Calculated properties

crystal	space group	system	theory	remark	WF [eV]	observed
(010)-oriented In4Bi surface	C2/m	9.4-Å-thick slab	r²SCAN	-	3.99	-
(11-20)-oriented MoPd3 surface	R-3m	11.0-Å-thick slab	HSE	-	4.44	-
TiIr4Al5	P4/mmm	(110) surface, 4.2 Å film	HSE	-	4.77	-
(001)-oriented γ-MnO2 surface	C2/m	15.0-Å-thick slab	GGA-PBEsol	not the ground state; doubtful	6.70	MnO2 (β, P42/mnm): work function 5.38 eV (pyrolytic, high vacuum after heat treatment)
(110)-oriented MgScZnIn surface	F-43m	12.0-Å-thick slab	r²SCAN+SOC	-	4.20	-
Hf4AuSnN2	P-6m2	(11-20) surface, 6.5 Å film	GGA-PBEsol	-	3.67	-
Sc5Ru4In	P4/mmm	(101) surface, 9.4 Å film	optB88-vdW	-	3.82	-
(100)-oriented Mg6AgAl surface	I4/mmm	6.7-Å-thick slab	r²SCAN	-	3.59	-